Simulation summary

compound	symmetry	case	method	remark	result	expt.
Ta3CrFe4Sb4	P-43m	-	r²SCAN	-	volume 17 Å³/atom	-
GeSiAs2	Pm	-	r²SCAN	-	ion-clamped dielectric constant (r²SCAN) 5.08	-
iron aluminum titanium nitride Fe2Al3Ti5N10	No. 156	(0001) slab	r²SCAN	-	surface formation energy 1.5 J m-2	-
Nd(OH)3	P63/m	-	HSE06	without spin-orbit coupling	conduction-band DOS effective mass from HSE06 0.58 m0; n-type Fermi surface complexity factor N_v*K* from HSE06 1; HSE06 conduction-band effective mass in the light-mass direction 0.55 m0; m_e* (HSE06, heaviest direction) 0.61 m0; smallest HSE06-calculated vertical energy difference between the electron band and the next band near the CB edge 1.54 eV; assured HSE06 conduction-band complexity factor 1	-
tin arsenide Sn4As3	No. 166	-	r²SCAN	-	crystal density 6.54 g cm⁻³; formation energy ΔE_cp relative to the most competing phases 15 meV atom⁻¹; density of states at the Fermi level 0.33 per eV per atom	-
Ti2PoO6	No. 2	-	HSE06	without LO-TO splitting	top zone-centre optical mode 828 cm^-1	-
tin sulfide SnS	No. 215	-	r²SCAN+rVV10	-	magnetization M 0.0 μ_B/atom	-
manganese aluminum fluoride MnAlF6	No. 2	-	r²SCAN+U	-	bulk modulus 38 GPa	-
cobalt aluminum germanide Co2AlGe2	No. 164	-	r²SCAN	-	crystal density 7.29 g cm⁻³; formation energy ΔE_cp relative to the most competing phases 82 meV atom⁻¹; cohesion energy 4.32 eV atom⁻¹; density of states at the Fermi level 0.34 per eV per atom	-
CsIO3	No. 160	(0001) slab	r²SCAN+rVV10	may be polar	surface formation energy 0.6 J m-2	-
Tb7P2S6	Fm-3m	-	r²SCAN	-	bulk modulus 84 GPa	-
V2FeB2	P4/mbm	(211) surface	r²SCAN	-	surface formation energy 3.5 J m-2	-
magnesium palladium fluoride MgPdF6	No. 148	-	r²SCAN	-	crystal density 4.24 g cm⁻³; formation energy ΔE_cp relative to the most competing phases -69 meV atom⁻¹; cohesion energy 3.74 eV atom⁻¹	density = 4.21 g/cm³ (LiSbF6 type, X-ray)
VO2F	No. 63	temperature: 300	Boltzmann equation in PET-MAD, on a structure that the potential relaxed and DFT didn't	-	isotropic average of the lattice thermal conductivity κ_l at 300 K from MLP-based BTE calculations 5.38 W m-1 K-1; κ_ph at 300 K along the most thermally conductive direction, from the BTE using a machine learning potential (MLP) 7.93 W m-1 K-1; average isotopically pure lattice thermal conductivity at 300 K (BTE, machine-learning potential) 5.39 W m-1 K-1; average phonon broadening relative to mode frequency at 300 K from the BTE with a machine-learning force field 6.10 %; coherence (tunnelling) conductivity normalised to total κ_L at 300 K (BTE, MLIP force constants) 13.00 %; relative weight of the four-phonon channel in the scattering of phonons that carry heat, from MLIP-based Boltzmann transport at 300 K 16.0 %	-
LiCuAl7O14H5	No. 160	-	r²SCAN, of the electrons alone, at long wavelengths	-	birefringence 0.028; n 1.811	-
CsEr2TaW2O12	No. 15	-	PBE0	-	crystal density 5.41 g cm⁻³; formation energy ΔE_cp relative to the most competing phases 46 meV atom⁻¹	-